Y2InAlN4 [Pm], neutral Al vacancy, 32-atom cell by DFT (r2SCAN) => cell spin magnetic moment 3 μ_B, max. atomic spin moment m_s 0.621 μ_B
Ga4Al4Te3Se5 [P3m1] by r2SCAN+D3(BJ) => a-axis lattice constant 3.876 Å, unit cell dimension c 33.15 Å
Zr4ZnN3 [P63/mmc] by DFT (r2SCAN) => a-axis lattice constant 3.260 Å, unit cell dimension c 24.55 Å
PbCd2Te3 [Cm], neutral O interstitial, 36-atom cell by hybrid DFT (HSE06) => calculated largest spacing between adjacent energy levels near the Fermi level 1.502 eV, calculated HOMO-LUMO gap 1.502 eV